Formula; Space group; System; Method; Remark; Result
4H-SiC; P63mc; interstitial Al, 4H polytype, charge +3, no free-carrier scattering, 1e20 defects/cm³, averaged over directions; HSE06 (partly with r²SCAN force constants) + T-matrix and Boltzmann transport; "the same calculation in r2SCAN missed its lab check on dopants that give free carriers; the defect's scattering is probably a little low"; "phonon thermal conductivity at room temperature with mean free paths limited to 20 nm by boundary scattering 23.5 W/m·K; phonon thermal conductivity at room temperature with mean free paths limited to 100 nm by boundary scattering 53.0 W/m·K; phonon thermal conductivity at room temperature with mean free paths limited to 1000 nm by boundary scattering 125 W/m·K"
wurtzite AlN; -; Ta dopant on an Al site, defects of charge +2 at 1×10²⁰ cm⁻³, no scattering by free electrons or holes, mean over crystal directions; HSE06 (partly with r²SCAN force constants) + T-matrix and Boltzmann transport; the same calculation in r2SCAN missed its lab check on dopants that give free carriers; κ_L (300 K, defect mass perturbation only) 122 W/m·K
alpha-GaN; -; P dopant on a Ga site, q = +2, w/o free-carrier scattering, directional avg.; r²SCAN + T-matrix and Boltzmann transport; "this method missed its lab check on dopants that give free carriers; the defect's scattering is probably a little low"; "lattice contribution to the thermal conductivity at room temperature with 1 × 10¹⁷ defects per cm³ 240 W/m·K; phonon thermal conductivity at room temperature and a defect density of 1 × 10¹⁸ cm⁻³ 237 W/m·K; lattice thermal conductivity κ_l (300 K, 1e19 defects/cm³) 214 W/m·K; 300 K lattice thermal conductivity at a defect density of 1E20 cm-3 147 W/m·K; phonon heat conductivity for 1 × 10²¹ defects per cubic centimeter at room temperature 71.7 W/m·K"
monoclinic HfO2; -; Sn dopant on a Hf site, uncharged defects at 1E20/cm3, mean over crystal directions; PBEsol (partly with r²SCAN force constants) + T-matrix and Boltzmann transport; "the same calculation in r2SCAN missed its lab check; the host's anharmonic force constants fit less well than usual"; "κ_L (300 K, defect mass perturbation only) 12.9 W/m·K; lattice thermal conductivity κ_L at room temperature including only the force-constant perturbation of the defect 12.6 W/m·K"
baddeleyite (ZrO2); -; Ga dopant on a Zr site, 1E20 defects/cm3, charge -1 each, free-carrier scattering off, lattice constants a < b < c; r²SCAN + T-matrix and Boltzmann transport; "this method missed its lab check on dopants that give free carriers; the defect's scattering is probably a little low; the host's anharmonic force constants fit less well than usual"; "κ_L along a at room temperature 9.25 W/m·K; phonon thermal conductivity in the b direction at room temperature 10.6 W/m·K; lattice thermal conductivity perpendicular to the ab plane at room temperature 8.28 W/m·K"
C; Fd-3m; Mn on C's site, charge -1, no free-carrier scattering; r²SCAN + T-matrix and Boltzmann transport; this method missed its lab check on dopants that give free carriers; "lattice contribution to the thermal conductivity at room temperature with 1 × 10¹⁷ defects per cm³ 2320 W/m·K; phonon thermal conductivity at room temperature and a defect density of 1 × 10¹⁸ cm⁻³ 2170 W/m·K; lattice thermal conductivity κ_l (300 K, 1e19 defects/cm³) 1520 W/m·K; 300 K lattice thermal conductivity at a defect density of 1E20 cm-3 606 W/m·K"
BN; F-43m; As on N's site, neutral; r²SCAN + T-matrix and Boltzmann transport; this method missed its lab check; "lattice contribution to the thermal conductivity at room temperature with 1 × 10¹⁷ defects per cm³ 810 W/m·K; phonon thermal conductivity at room temperature and a defect density of 1 × 10¹⁸ cm⁻³ 780 W/m·K; lattice thermal conductivity κ_l (300 K, 1e19 defects/cm³) 638 W/m·K; 300 K lattice thermal conductivity at a defect density of 1E20 cm-3 336 W/m·K; phonon heat conductivity for 1 × 10²¹ defects per cubic centimeter at room temperature 108 W/m·K"
zinc-blende GaAs; F-43m; Zn dopant on a Ga site, q = -1, n_def = 1 × 10²⁰ cm⁻³, no scattering by free carriers; PBEsol (partly with r²SCAN force constants) + T-matrix and Boltzmann transport; "the same calculation in r2SCAN missed its lab check on dopants that give free carriers; the defect's scattering is probably a little low; the change in the bonds probably reaches beyond the atoms calculated"; lattice thermal conductivity κ_L at room temperature including only the force-constant perturbation of the defect 32.8 W/m·K
wurtzite ZnO; P63mc; P on O's site, charge -1, no free-carrier scattering, 1e20 defects/cm³, averaged over directions; r²SCAN + T-matrix and Boltzmann transport; "this method missed its lab check on dopants that give free carriers; the change in the bonds probably reaches beyond the atoms calculated"; κ_L (300 K, defect mass perturbation only) 47.6 W/m·K
β-Ga2O3; -; As dopant on an O site, threefold-coordinated O site with two tetrahedral Ga neighbors, +1 charge state, free-carrier scattering neglected, defect concentration 1×10²⁰ cm⁻³, directionally averaged; PBEsol (partly with r²SCAN force constants) + T-matrix and Boltzmann transport; the same calculation in r2SCAN missed its lab check on dopants that give free carriers; κ_L (300 K, defect mass perturbation only) 16.0 W/m·K
ZB InAs; -; O dopant on an As site, q = +1, n_def = 1 × 10²⁰ cm⁻³, no scattering by free carriers; r²SCAN + T-matrix and Boltzmann transport; "this method missed its lab check on dopants that give free carriers; the host's gap nearly or wholly closes in this functional; rough, as an atom is too loosely held to be harmonic"; κ_L (300 K, defect mass perturbation only) 21.7 W/m·K
zinc-blende BP; F-43m; In on B's site, neutral, 1e20 defects/cm³; r²SCAN + T-matrix and Boltzmann transport; this method missed its lab check; "κ_L (300 K, defect mass perturbation only) 139 W/m·K; lattice thermal conductivity κ_L at room temperature including only the force-constant perturbation of the defect 242 W/m·K"
GaInZnO4; R3m; N dopant on an O site, ordered structure, O site coordinated by 3 Ga and 1 Zn, -1 charge state, electron-phonon scattering neglected, directionally averaged; HSE06 (partly with r²SCAN force constants) + T-matrix and Boltzmann transport; "the same calculation in r2SCAN missed its lab check on dopants that give free carriers; the defect's scattering is probably a little low; the real, disordered material conducts heat much less well"; "lattice contribution to the thermal conductivity at room temperature with 1 × 10¹⁷ defects per cm³ 25.4 W/m·K; phonon thermal conductivity at room temperature and a defect density of 1 × 10¹⁸ cm⁻³ 25.4 W/m·K; lattice thermal conductivity κ_l (300 K, 1e19 defects/cm³) 25.3 W/m·K; 300 K lattice thermal conductivity at a defect density of 1E20 cm-3 24.4 W/m·K; phonon heat conductivity for 1 × 10²¹ defects per cubic centimeter at room temperature 19.8 W/m·K"
beta-Si3N4; P63/m; Mg on Si's site, neutral, 2 unpaired electrons, averaged over directions; r²SCAN + T-matrix and Boltzmann transport; "this method missed its lab check; leaves out scattering by the defect's spin or reorientation; rough, as it's largely extrapolated to long waves; this method makes the pure crystal's conductivity far too high; the force constants are rough; sensitive to a small gap between the defect's levels"; phonon heat conductivity for 1 × 10²¹ defects per cubic centimeter at room temperature 26.0 W/m·K
diamond cubic Si; Fd-3m; F on Si's site, neutral, 1 unpaired electron, F relaxed off the site, like an interstitial beside a vacancy; r²SCAN + T-matrix and Boltzmann transport; "this method missed its lab check; leaves out scattering by the defect's spin or reorientation; rough, as its spin state depends on the k-points; rough, as an atom is too loosely held to be harmonic"; "lattice contribution to the thermal conductivity at room temperature with 1 × 10¹⁷ defects per cm³ 163 W/m·K; phonon thermal conductivity at room temperature and a defect density of 1 × 10¹⁸ cm⁻³ 152 W/m·K; lattice thermal conductivity κ_l (300 K, 1e19 defects/cm³) 111 W/m·K; 300 K lattice thermal conductivity at a defect density of 1E20 cm-3 48.0 W/m·K"
zinc-blende AlAs; F-43m; B dopant on an Al site, defect conc. 1E20/cm³, charge 0; r²SCAN + T-matrix and Boltzmann transport; this method missed its lab check; "phonon thermal conductivity at room temperature with mean free paths limited to 20 nm by boundary scattering 7.56 W/m·K; phonon thermal conductivity at room temperature with mean free paths limited to 100 nm by boundary scattering 17.7 W/m·K; phonon thermal conductivity at room temperature with mean free paths limited to 1000 nm by boundary scattering 37.5 W/m·K"